Y2GaI2 (R-3m); optB86b-vdW; E_f: -1.08 eV per atom
K₂SrHgF₆ (P2₁/c); r²SCAN; E_f: -2.91 eV per atom
TbPtAl₂ (Cmcm); r²SCAN; E_f: -1.08 eV per atom
HgSnF6 (R-3); rev-vdW-DF2; E_f: -2.13 eV per atom
HfTe₂ (P6₃mc); r²SCAN+D4; E_f: -0.98 eV per atom
ZrTiN₂ (R3̄m); r²SCAN; E_f: -1.89 eV per atom
CaBe₂Sb₂ (P3̄m1); r²SCAN+rVV10; E_f: -0.40 eV per atom
Ir3Ga (I4/mmm); r²SCAN; E_f: -0.15 eV per atom
chalcopyrite MgSnAs₂; r²SCAN+rVV10; E_f: -0.40 eV per atom
Ru3Ir5P4 (P-43m); r²SCAN; E_f: -0.45 eV per atom
TiVS₄ (C2/m); r²SCAN+rVV10; E_f: -1.26 eV per atom
Th₂ZnAs₂O₂ (P4̄m2); r²SCAN; E_f: -2.39 eV per atom
BaZnO₂ (P3₁21); r²SCAN; E_f: -2.26 eV per atom
CdGe₂O₅ (P1̄); r²SCAN; E_f: -1.71 eV per atom
Pt₄BiP₆ (C2/c); r²SCAN; E_f: -0.67 eV per atom
MgPdAs (Pnma); GGA-PBE; E_f: -0.54 eV per atom
Tb₂HfAl₉ (P4/mmm); r²SCAN; E_f: -0.44 eV per atom
ZnGa₂S₄ (P2₁/m); r²SCAN+rVV10; E_f: -0.83 eV per atom
LiB₄O₂N₃ (Fmm2); r²SCAN+rVV10; E_f: -1.70 eV per atom
ScMg₂ (P4/nmm); r²SCAN; E_f: -0.03 eV per atom
EuRu₂As₂ (I4/mmm); r²SCAN; E_f: -0.79 eV per atom
CaHI (P4/nmm); r²SCAN+rVV10; E_f: -1.31 eV per atom
MgAuIn (P-62m); r²SCAN; E_f: -0.42 eV per atom
BaLa₃Ga₅Al (Amm2); r²SCAN; E_f: -0.65 eV per atom